Computed values

- AlBN2 (#160), under uniaxial strain of +1% in the [0001] direction: HSE06@PBE calculated direct gap Eg,dir 5.319 eV
- γ-indium(II) selenide (#160), -3% [0001] uniaxial strain, lateral dimensions fixed: HSE06@PBE (remark: doubtful: a single step from semilocal orbitals may not be sound here) calculated direct gap Eg,dir 0.655 eV; vs experiment: unstrained InSe (rhombohedral, R3m): smallest direct gap 1.35 eV
- Pb4SnSSe4 (#107): LDA (remark: doubtful: the gap is so narrow that the bands may be crossed or inverted) calculated direct gap Eg,dir 0.050 eV
- SnMg2GeN4 (#7), under uniaxial strain of -2% in the [001] direction: HSE06@PBE calculated direct gap Eg,dir 3.004 eV
- LiNaTa2O6 (R3): PBEsol calculated direct gap Eg,dir 3.367 eV
- Zn2CaO3 (#156): HSE06@PBE calculated direct gap Eg,dir 2.541 eV
- PtSnZrSe6 (#146), (0001) biaxial strain, ε∥ = +1.6%, ε⊥ = 0: rev-vdW-DF2 calculated direct gap Eg,dir 0.628 eV
- VTa3O10 (#6), ε_biax = -0.75% in the (100) plane: PBEsol calculated direct gap Eg,dir 1.714 eV